According to DFT (r2SCAN), Ge at the Rh(111)/α-quartz SiO2(0001) coincidence interface with O-terminated SiO2 (most stable site, one solute atom per 0.81 nm², matched at 13:4 surface cells, rotated by 13.9°, SiO2 strained by -1.5% and -1.5%) (remark: an idealized interface, with no sites tried inside the SiO2) has a shortest Ge-O distance from the solute of 1.76 Å, a shortest Ge-Rh distance from the solute of 2.29 Å, a Bader charge of the Ge solute of 1.91 e and a Voronoi volume of the Ge solute of 10.9 Å³.